First-principles data

formula; symmetry; theory; remark; energy of mixing from Ba2IrAgN and Ca2IrAgN in the P4/mmm structure [meV/atom]
AgBaCaIrN; Imma, no. 74; rev-vdW-DF2; doubtful: it includes the strain energy of another functional's geometry; 61.14